First-principles data

| compound | space group | system | method | remark | result |
|---|---|---|---|---|---|
| MoPd8 | I4/mmm, tetragonal | (001) plane strained biaxially by +1.5%, remaining dimensions unchanged | r²SCAN-L | doubtful: the average over energy may be far from the value at the Fermi level itself, and can even change the other way | D(E) averaged from about 0.2 eV below to about 0.2 eV above EF 0.897 states/eV per atom |
| GeTi4C4Sn | I-4, tetragonal | - | DFT-PBEsol | - | effective mass of electrons 1.27 m_e |
| Co7Ni5 | Pmm2, orthorhombic | - | MACE-MPA-0 (machine-learned potential) | - | polycrystalline shear modulus in the Voigt-Reuss-Hill approximation 108.7 GPa; Young's modulus (Voigt–Reuss–Hill average) 278.6 GPa; Poisson's ratio from the Hill-averaged bulk and shear moduli 0.281; longitudinal wave velocity of the polycrystalline aggregate 6.327 km s⁻¹; transverse elastic wave velocity in the polycrystal 3.490 km s⁻¹; Debye temperature from elastic constants 521.6 K |
| SnGe3Si6 | Imm2, orthorhombic | - | SCAN | doubtful: the gap is so narrow that the bands may be inverted | hole effective mass (harmonic mean over directions) 0.175 m_e |
| NiAu5In2 | Pmm2, orthorhombic | - | r²SCAN-L | - | D(E) averaged from about 0.2 eV below to about 0.2 eV above EF 0.394 states/eV per atom |
| Au4InGaAl2S8 | Amm2, orthorhombic | - | hybrid DFT (HSE06) | - | calculated direct band gap 1.169 eV; median optical transition energy 6.590 eV |
| Li8Ge | I4/mmm, tetragonal | - | DFT (r2SCAN) | - | E_f -0.16 eV atom⁻¹ |
| chalcopyrite MgSiAs2 | I-42d, tetragonal | - | TASK | - | optical absorption threshold at 10 per micron 3.340 eV; reflectance at 589 nm 23.70 %; refractive index n (λ = 589 nm) 2.898; Im(ñ) at 589 nm 0.000; refractive index n (λ = 193 nm) 1.895; Im(ñ) at 193 nm 2.460 |
| CaMnTeSO8 | P3m1, trigonal | - | PBEsol+SOC | - | net magnetic moment μ 0.42 μ_B/atom |
| Li2ZnSnS4 | P-42c, tetragonal | - | DFT (r2SCAN) | - | V/N 21.2 Å³/atom |
| bcc Sn | Im-3m, cubic | P = 4.5 GPa | mBEEF | - | D(E) averaged from about 0.2 eV below to about 0.2 eV above EF 0.513 states/eV per atom; mean carrier speed at the Fermi energy 16.57 10⁵ m/s |
| hR24-WB3 | R-3m | - | PET-OMat-S (machine-learned potential) | - | polycrystalline shear modulus in the Voigt-Reuss-Hill approximation 226.9 GPa; Young's modulus (Voigt–Reuss–Hill average) 543.0 GPa; single-crystal elastic constant C11 626.8 GPa; single-crystal elastic constant C12 116.8 GPa; single-crystal elastic constant C13 185.4 GPa; single-crystal elastic constant C33 465.2 GPa |
| Mg6AgGa2 | P-62m, hexagonal | - | SevenNet-l3i5 (machine-learned potential) | - | polycrystalline shear modulus in the Voigt-Reuss-Hill approximation 12.34 GPa; Young's modulus (Voigt–Reuss–Hill average) 33.96 GPa; single-crystal elastic constant C11 69.90 GPa; single-crystal elastic constant C12 39.51 GPa; single-crystal elastic constant C13 39.89 GPa; single-crystal elastic constant C33 45.85 GPa |
| CoFCl | P2_1/m, monoclinic | spin spiral with a rotation angle of 90° | rev-vdW-DF2 | - | net magnetic moment μ 0.00 μ_B/atom |
| PuAl3 | Pm-3m | - | PET-OMat-S (machine-learned potential) | - | V/N 19.3 Å³/atom |
| MgYAu2 | P6_3/mmc, hexagonal | - | WC | - | calculated band-gap energy 0.00 eV |